First-principles data

* [WO(OH)2(H2O)3]2+ in water, distorted octahedral, S = 0: B3LYP-D4/C-PCM with no outer waters W–O_oxo distance 1.693 angstrom, W–OH bond length 1.849 angstrom, shortest bond distance between tungsten and an aqua ligand 2.125 angstrom, longest W–OH2 bond length 2.240 angstrom